DFT results

We ran BEEF-vdW on an isolated sheet of Pt3TeS2Se3 (Cm, monoclinic) (1-layer-thick film) (remark: doubtful) and found that its E_vac − E_VBM is 5.64 eV.

We ran vdW-DF-C09 on the (100) face of LaCuS2 (Pnma, orthorhombic) (14.3 Å thick film) and found that its E_vac − E_VBM is 5.10 eV.

When the (100) face of In2GaP2Sb (I-4m2, tetragonal) (10.5 Å thick film) is calculated with r2SCAN, the E_vac − E_VBM is 4.72 eV.

When a sheet of TiSn4S5Se5 (Cm) (2 layers) is calculated with LDA (remark: doubtful), the E_vac − E_VBM is 5.93 eV.